First-principles data

PET-OMAD-S+D3(BJ) (machine-learned potential) predicts that hexagonal WMo3S8 (#187) has a VRH shear modulus G of 52.00 GPa, a modulus of elasticity (Hill average) of 128.6 GPa, an elastic stiffness coefficient c11 of 247.2 GPa, an elastic stiffness coefficient c12 of 67.55 GPa, an elastic stiffness coefficient c13 of 21.25 GPa and an elastic stiffness coefficient c33 of 101.5 GPa.